First-principles data

α-cristobalite SiO2(101) with 4.9 single silanols per nm², intact adsorbed GeH2, coverage 0.61 per nm² by r2SCAN on r2SCAN+rVV10 geometries (remark: at best metastable, as a reacted form is lower) -> ΔE_vac (adsorbate-covered minus adsorbate-free surface) 0.11 eV